Simulation summary

| Formula | Symmetry | Case | Theory | Result |
|---|---|---|---|---|
| Ti2Ir6B | P4/mmm | neutral Ir vacancy (VIr) (13-fold site), cell size N_atoms = 36 | HSE03 | electronic DOS in a window of about ±0.4 eV centered on the Fermi energy 0.318 states/eV per atom |
| Ba2SrWO6 | C2/m | - | DFT-PBEsol | computed direct gap Eg,dir 3.054 eV |
| VIr5 | Cmmm | (100) surface, 5.7 Å film | vdW-DF-C09 | vacuum work function 5.04 eV |
| Ba5Sr4 | I4/mmm | (100) surface, 21.5 Å film | vdW-DF-cx | computed VBM–CBM gap 0.00 eV |
| stannite-type Cu2HgSnTe4 | - | Ge-on-Te substitution (GeTe), on 1 of 16 sublattice sites | DFT-HSE06 | computed occupied-unoccupied gap 0.000 eV |
| YIn3Te4 | R-3m | - | DFT-r2SCAN | electronic DOS in a window of about ±0.4 eV centered on the Fermi energy 0.273 states/eV per atom |
| SiAs2 | - | neutral As vacancy (VAs) (site 3 of 4) in a sheet, cell size N_atoms = 48 | HISS | computed occupied-unoccupied gap 0.879 eV; total spin moment per cell 1 Bohr magnetons; maximum site-projected spin moment 0.224 Bohr magnetons |
| Sc6AsP2Sb2Bi | C2/m | - | DFT-PBEsol | computed VBM–CBM gap 0.00 eV |